Simulation summary

We ran r2SCAN+U on Mn3In3TiSbO12 (space group R3) and found that its largest site-resolved magnetic moment is 4.19 μB, its μ0M is 0.00 T and its magnetic energy difference ΔE = E_other − EFM (lowest-energy other order) is -14.1 meV per magnetic atom.